Calculated properties

crystal, case, method, net unpaired electron count at an internuclear distance of 1 Å, net unpaired electron count at an internuclear distance of 1.1 Å, net unpaired electron count at an internuclear distance of 1.2 Å, net unpaired electron count at an internuclear distance of 1.3 Å, net unpaired electron count at an internuclear distance of 1.4 Å, net unpaired electron count at an internuclear distance of 1.5 Å
neutral C atom interacting with a neutral In atom in vacuum, lowest-energy spin-unrestricted solution found, scalar-relativistic r2SCAN, 1, 1, 1, 1, 1, 1